Simulation summary

The recoil ejection of HfCl from the surface of HfO$_2$($\bar{1}$11) (monoclinic), bare slab with 0.8 HCl per nm² added (collective outward surface-normal recoil of 22.91 eV on HfCl with its co-shared ligands, 6 Hf-O and 2 Cl-Hf substrate bonds, Hf 1.82 Å below the highest atom, 1.31 nm² cell, 0 K, one trajectory, ejecta = kicked atoms and ligands that came along, less those that separated) was studied in r2SCAN molecular dynamics, where its vertical rise of the escaping fragment at 112.3 fs equals 3.53 Å, its vertical rise of the escaping fragment at 136.3 fs equals 4.02 Å, its vertical rise of the escaping fragment at 161.8 fs equals 4.51 Å, its vertical rise of the escaping fragment at 193.3 fs equals 5.02 Å, its vertical rise of the escaping fragment at 232.3 fs equals 5.52 Å and its vertical rise of the escaping fragment at 269.8 fs equals 6.02 Å.
Within ωB97M-V/SMD//B3LYP-D4, the aqueous reaction CH3C(O)OOH + H10Si5 (SMILES [SiH2]1[SiH2][SiH2][SiH2][SiH2]1) → CH3COOH + H10OSi5 (SMILES O1[SiH2][SiH2][SiH2][SiH2][SiH2]1) (undissociated molecules at 1 mol/L in pure water, no explicit solvent) (remark: checked against only a few measurements) is found to have a Gibbs free energy of reaction at 25 °C of -490.8 kJ mol⁻¹ and an electronic reaction energy ΔE of -500.8 kJ mol⁻¹.